Compound & Symmetry & Theory & Remark & Result \\
\hline
intermetallic Zr3PdZn2 & No. 123 & HSE06 hybrid DFT & doubtful: it includes the strain energy of another functional's geometry & ΔEf -0.4 eV/atom \\
InAl7N5P3 & No. 6 & MACE-MPA-0 (machine-learned potential) & - & atomic volume 14 A^3/atom \\
CaAl2Si2 & P63/mmc & HSE06 hybrid DFT & doubtful: it includes the strain energy of another functional's geometry & ΔEf -0.3 eV/atom \\
Cd3Mg2STe4 & No. 160 & GGA-PBEsol & - & elastic stiffness coefficient c13 29.03 GPa; elastic stiffness coefficient c33 67.95 GPa; elastic stiffness coefficient c44 11.45 GPa; Voigt-Reuss-Hill Poisson ratio ν_VRH 0.355; longitudinal wave speed cL in a polycrystal 3.487 km/s; transverse sound velocity vt of the polycrystalline aggregate 1.655 km/s \\